First-principles data

## monoclinic SnMnS₄ (space group P2/m), applied [010]–[001] shear of +1.5%
DFT-HSE06 results
magnetic moment per atom: 0.50 μ_B/atom